Simulation summary

1. TS1 for Ge–O cleavage by HCl in the SiGe cluster model GeH(SiH3)2-OH in aqueous solution, 3 further explicit waters, etchant at 1 mol/L, its parts already together, associative path; at this point: Ge-Cl forms and 2 H transfers: B3LYP-D4/C-PCM Ge(central)–O(leaving) bond length 1.906 Å, modulus of the imaginary frequency ωi 430 cm⁻¹, forming Ge–Cl bond distance 3.021 Å, angle θ between the incipient bond and the bond to the leaving group (LG) 171 deg
2. amorphous InZnO_x (In/Zn = 5/1), O atom (bonded to 3 In and 1 Zn at 1.99 to 2.23 Å), defect-free, quenched sample 3: DFT (r2SCAN) (remark: such values missed their lab check; a learned potential made the glass) C_Q (e²qQ/h) of ¹⁷O 1.88 MHz, quadrupolar asymmetry parameter ηQ 0.52
3. the aqueous oxidation of the Ge-H bond of GeH(GeH3)(OH)-H (a cluster model of germanium) by H2O2, 3 further explicit waters, etchant at 1 mol/L, multistep oxidation: ωB97M-V/C-PCM//B3LYP-D4 (remark: this method missed its lab check) free energy of the pre-reaction complex with respect to the isolated reactants at 25 °C 26.2 kJ/mol, relative Gibbs free energy of TS1 (Ge-O bond forming and 2 H transfers, 25 °C, separated reactants set to zero) 99.5 kJ/mol, ΔG(INT) vs. separated reactants (adduct, 25 °C) 97.7 kJ/mol, ΔG(TS2) vs. separated reactants (H–O forming, Ge–H and O–O breaking, 25 °C) 160.7 kJ/mol, Gibbs free energy change from the separated reactants to the product complex at 25 °C -363.4 kJ/mol
4. hydroxylated (0001) surface of hexagonal La2O3 with 10.0 OH groups per nm², O atom (bonded to H and C, and to La of the surface; donating an H bond to O) of intact adsorbed acetylacetone (enol), coverage 0.83 per nm²: PBEsol ΔSCF on r2SCAN+rVV10 geometries (remark: its lab check passed, but had no case like this; one of several forms of this termination; the surface is metastable, as it has a lower form; the substrate's O line converged slowly; at best metastable, as a reacted form is lower; a bond of the surface opens; a little less sure, as it converged slowly) ΔBE(O 1s) vs. the substrate peak 3.31 eV
5. the reaction Cu(P(CH3)3)(acac)* → Cu(P(CH3)3)* + acac* on Al-terminated θ-CuAl2(001) precovered with 15.9 Al per nm², 1.83 nm² cell, acac: acetylacetonate: optB88-vdW//rev-vdW-DF2 (remark: the same calculation in rev-vdW-DF2 missed its lab check on clean surfaces' barriers; an adsorbed state may be short-lived; the saddle has no imaginary mode on a rigid slab) ETS − EIS, with the adsorbed reactant as initial state 0.02 eV
6. a-C:H with 36 at.% H (modeled as C96H54), reaction C=C + HBr → C(Br)-CH of one molecule with one C=C bond, at one 1.37 Å bond picked for a low product, with the attacked C bonded to 1 H and 2 C, and the double bond's other C to 3 C at angles of 108° and 127° to the bond: PBE0-D3(BJ) on r2SCAN+rVV10 geometries (remark: the glass is a bond-switching model; the molecule is no longer intact at the start) computed Γ-point band gap of the supercell in the pre-reaction complex 2.33 eV
7. amorphous In-Ga-Zn oxide (In:Ga:Zn = 5:1:3), O atom (bonded to 3 In and 1 Zn; 2.74 Å from the defect) at an O vacancy holding one H (charge -1; as H on metal; the missing O was bonded to 1 In, 1 Ga and 1 Zn; nearest metals Zn at 1.5 Å, In at 2.1 Å, Ga at 2.5 Å, Zn at 3.3 Å and Zn at 3.4 Å): LAK on r2SCAN geometries (remark: such values missed their lab check; a learned potential made the glass; it may ionize in a larger cell; metals trap two of the electrons, and in HSE06 such forms are almost never as stable as charge +1) C_Q (e²qQ/h) of ¹⁷O 1.96 MHz
8. gaseous dioxane, name: 1,4-dioxane: G0W0@ωB97X-D3(BJ)//ωB97X-D3(BJ) electron binding energy of occupied level 1, numbered downward from the highest with degenerate levels taken together 9.6 eV, electron binding energy of occupied level 2, numbered downward from the highest with degenerate levels taken together 10.9 eV, electron binding energy of occupied level 3, numbered downward from the highest with degenerate levels taken together 11.5 eV, electron binding energy of occupied level 4, numbered downward from the highest with degenerate levels taken together 13.2 eV, electron binding energy of occupied level 5, numbered downward from the highest with degenerate levels taken together 13.3 eV, electron binding energy of occupied level 6, numbered downward from the highest with degenerate levels taken together 13.3 eV